Task: estimate the HSE06 result for orthorhombic V5Zn [Cmmm, orthorhombic] (fixed V5Au cell).
Answer: calculated VBM–CBM gap 0.00 eV

Task: estimate the HSE06 result for trigonal SrPbSO6 [P312, trigonal].
Answer: calculated VBM–CBM gap 3.07 eV